With vdW-DF3-opt2, we obtain for CaMg$_{2}$Bi$_{2}$ in P$\bar{3}$m1 a ΔE$_{f}$ of -0.60 eV atom⁻¹.
Calculations on Pd$_{2}$TiIn in Fm$\bar{3}$m with RPBE yield a net magnetic moment μ of 0.00 μB/atom.